Computed values

Sc<sub>3</sub>RhPt<sub>2</sub>Sn<sub>3</sub> (P-62m, #189) | DFT-PBE | formation energy per atom: -0.99 eV/atom
CaY<sub>3</sub>H<sub>5</sub> (P4/nmm, #129) | DFT-PBE | average volume per atom: 16.4 Å3/atom
Ba<sub>3</sub>MgN (P6<sub>3</sub>/mmc, #194) | r2SCAN+rVV10 | formation energy per atom: -0.42 eV/atom
LiAl(SO4)2 (C2) | DFT-r2SCAN | D<sub>calc</sub>: 2.16 g/cc | energy relative to the most stable decomposition products: 58 meV per atom | crystal binding energy relative to isolated atoms: 4.78 eV/atom